DFT results

Q: What does DFT (r2SCAN) give for Pt2NaH6 in P4/mmm, No. 123?
A: The coherence length without defects in r2SCAN is 7136 nm, the London penetration depth without defects in r2SCAN is 28 nm, the product of λ and the phonons' mean square energy in r2SCAN is 6141 meV² and the logarithmic mean energy of the phonons that couple in r2SCAN is 97.0 meV.